Simulation summary

InAlO3 [P63/mmc], (21-30) surface / r²SCAN+rVV10 / surface energy 1.65 J/m2
(103) BCoFe surface [Fmmm] / r²SCAN / surface energy 2.82 J/m2
(001) Al2Cu3Pd4 surface [I4/mmm] / r²SCAN / surface energy 1.69 J/m2
Y3Cu2Ga9 [Immm], (011) surface / r²SCAN / surface energy 1.04 J/m2
(10-10) Ga7Li2 surface [R3m] / r²SCAN (remark: may be polar) / surface energy 0.89 J/m2
(2-1-13) FeNb8 surface [R-3] / r²SCAN+rVV10 / surface energy 2.52 J/m2
(114) CdMg2Se4Zn surface [I-42m] / r²SCAN / surface energy 0.64 J/m2
(100) double perovskite Ba2MgO6W surface [Fm-3m] / r²SCAN+rVV10 / surface energy 1.52 J/m2